Simulation summary

At the r2SCAN+rVV10 level, In at the Pd position (In_Pd) in NbPd2 (Immm) (substitution level 1/18) shows a substitution energy of 0.35 eV. According to r2SCAN+rVV10, Sb substituting for Sn in CaLaAuSn (F-43m) (1 in 8) has a largest spin moment on one atom of 0.044 μB. At the DFT-PBEsol level, a neutral Cl antisite on the Au site (Cl_Au) in Rb2CuAuCl6 (I4/mmm) (supercell size: 40 atoms) (remark: doubtful) shows a net spin moment of the cell of 0.375 μB and a largest spin moment on one atom of 0.155 μB. According to r2SCAN-L, ZrCuGe (P4/nmm) has a density of states within about 0.4 eV of the Fermi level of 0.394 states/eV per atom. At the DFT-HSE06 level, Nb substituting for W in Zr3WN6 (Cmc21) (1 in 4) shows a theoretical widest gap near the Fermi level of 2.452 eV and a theoretical gap between filled and empty levels of 0.000 eV. At the rev-vdW-DF2 level, Sc2PAs (R-3m) shows a density of states within about 0.4 eV of the Fermi level of 0.150 states/eV per atom. According to DFT-r2SCAN, a neutral Mo-site vacancy (V_Mo) (site 2 of 3) in a sheet of NbMo3S8 (supercell size: 36 atoms) has a height between the outermost atoms of 3.122 Å, a mean outward shift of the defect site's first shell of neighbours of 0.064 Å and a largest shift of a host atom of 0.089 Å. At the DFT-PBEsol level, the (110) surface plane of RbHgBr3 (C2/m) (film thickness 8.3 Å) shows a surface energy of 0.08 J/m². At the DFT (LDA) level, neutral interstitial Li (Li_i) in Sr2ScSbO6 (C2/m) (30-atom supercell, elemental reference states) (remark: doubtful: it includes the strain energy of another functional's geometry) shows a defect formation energy of 1.54 eV. At the DFT-r2SCAN level, Mn at the Ge position (Mn_Ge) in Cr3Si-type V3Ge (substitution level 1/8) shows a substitution energy of 1.30 eV. According to DFT-PBEsol, the (11-20) surface plane of PdNiF2 (R-3m) (film thickness 8.6 Å) has a density of states within about 0.2 eV of the Fermi level of 0.841 states/eV per atom, a spin polarisation near the Fermi level of -67.53 % and a largest spin moment on one atom of 1.494 μB. According to DFT-PBEsol, IrBiP (P21/c) (remark: without LO-TO splitting) has a top optical phonon of 463 cm⁻¹.